Calculated properties

formula; space group; system; theory; remark; result; experimental value
NbW3Se8; Pmm2; +2.4% uniaxial strain along [100]; PBE+D3(BJ); -; "DOS near E_F (about ±0.4 eV) 0.261 states/eV per atom; strain-induced change in total energy 5.847 meV per atom; uniaxial stress σ (positive in tension) 3.870 GPa"; -
Co2PtSi6; I4/mmm, no. 139; -; SevenNet-0 (machine-learned potential); -; bulk modulus K 138 GPa; -
CaCdGeP2; P63mc, no. 186; uniaxial strain ε = -1% along [11-20]; SevenNet-l3i5 (machine-learned potential); without LO-TO splitting; highest phonon wavenumber at q = 0 (without LO–TO splitting) 268 cm⁻¹; -
α-magnesium; -; biaxially strained by -1.5% in the (10-10) plane; r2SCAN; without LO-TO splitting; highest phonon wavenumber at q = 0 (without LO–TO splitting) 286 cm⁻¹; unstrained Mg (hcp, P63/mmc): highest zone-centre phonon 7.23 THz, or 241 cm⁻¹ (290 K, Γ3+ mode, from force-constant fit to measured phonon data)